Crystal & Space group & System & Theory & Theoretical largest E$_{g}$ near the Fermi energy [eV] & Theoretical occupied-unoccupied gap [eV] \\
\hline
Ca$_{2}$BiSbO$_{6}$ & R3 & neutral interstitial bismuth, 40-atom simulation cell & HSE06 & 1.299 & 0.000 \\